At the HSE06 on r2SCAN geometries level, an O atom (neighbours Zn at 1.95 Å (which has 4 O), In at 2.08 Å (5 O), In at 2.08 Å (5 O); 3.44 Å from the defect) at an O vacancy holding one H (charge 0; as H on metal; the missing O was bonded to 3 In and 1 Ga; nearest metals In at 1.9 Å, Zn at 2.1 Å, In at 2.3 Å, Ga at 3.0 Å and Ga at 3.5 Å) in low-density amorphous structure of InGaZnO4 at 5.53 grams per cubic centimetre (remark: a learned potential made the glass; this form is never the stable one in HSE06) shows a s-orbital spin population in the atom's PAW sphere of 0.006 electrons and a l = 1 projected spin population in the atom's PAW augmentation sphere of 0.051 electrons.
At the r2SCAN+rVV10 level, the reaction MoCl5 → MoCl4* + Cl* at a full inhibitor layer of 3-hexyne (bound by hexyne → C6H9* + ½ H2; 3.0 per nm²) on clean Pt(111) (lateral cell area: 1.67 nm²) (remark: not checked against measurements; a surface atom is drawn up, over an unknown barrier; an unconfirmed saddle) shows a transition-state energy relative to the separated reactants of 0.73 eV and an ETS(inhibited) − ETS(uninhibited), each at its best site of 3.84 eV.
According to RPBE//r2SCAN+rVV10, the reaction O-SiH2(NEt2)* + OH → O-SiH(NEt2)* + H2O (hydrogen abstraction by a radical; following O-H* + SiH2(NEt2)2 → O-SiH2(NEt2)* + HNEt2; the grafted Si is bonded to one O of the surface) on low-cristobalite SiO2(101) carrying 4.9 single (Q³) SiOH groups per 100 Å² (periodic cell with a 1.63 nm² cross section) (remark: not checked against measurements) has an E(separated products) − E(separated reactants) of -1.31 eV, a pre-desorption reaction energy E_rxn (vs. separated reactants) of -1.49 eV and a desorption energy of the gaseous byproduct of 0.18 eV.
At the RPBE level, Cl at the Σ7(321)[-111] symmetric tilt GB in fcc Ir (1.21 solute atoms/nm²) (remark: the same calculation in r2SCAN missed its lab check) shows a min. E_seg, E(most stable segregation site) − E(most stable site in bulk Ir) of -2.05 eV.
At the CCSD(T) with measured sublimation enthalpies level, the reaction Rh(C2H4)2(acac)(g) + 19/4 O2(g) → Rh(s) + 2 C2H4(g) + 3 CO2(g) + 2 CO(g) + 7/2 H2O(g) (acac: acetylacetonate) shows a reaction enthalpy at 298 K of -19.84 eV.
At the RPBE-D3//r2SCAN+rVV10 level, HBr on amorphous HfO2 with fluorine at 6.7 per nm² (molecularly adsorbed at 0.84 per nm²) (remark: not checked against measurements; one small patch, and a learned potential made the glass; the surface is metastable, as it has a lower form; at best metastable, as a reacted form is lower in r2SCAN+rVV10; a bond of the surface opens) shows an adsorption energy, defined as E(adsorbate/surface) − E(surface) − E(free adsorbate) of -0.45 eV.
At the a mean-field microkinetic model on optB88-vdW//rev-vdW-DF2 (worse than guessing on published processes) level, thermal atomic layer deposition of Ru on Ru(0001) from RuOF4 and N2H4, with RuOF4 dosed first (doses: 10 Pa for 2 s then 100 Pa for 10 s, with 5 s purges) (remark: this model missed its lab check; self-limited growth) shows a net GPC (Ru, 400 °C) of 0.62 atoms/nm².
At the optB88-vdW//r2SCAN+rVV10 level, the reaction O-H* + Mo(MeCp)(CO)2(NO) → O-Mo(CO)2(NO)* + MeCpH (Mo(MeCp)(CO)2(NO) = dicarbonyl(methylcyclopentadienyl)(nitrosyl)molybdenum) at a full inhibitor layer of acetic acid (bound by AcOH + OH* → C2H3O2* + H2O; 5.4 per nm²), less one molecule per cell, on amorphous Al2O3 with 7.2 OH per nm² (1.11 nm² cell) (remark: not checked against measurements; a higher saddle may lie on the way; an unconfirmed saddle; one patch of a glass that a learned potential made; the reference layer relaxed to a lower form; the slab has a lower form) shows a transition-state energy relative to the separated reactants of 1.75 eV, an activation barrier relative to the adsorbed state of 2.89 eV and an ETS(inhibited) − ETS(uninhibited), each at its best site of 1.75 eV.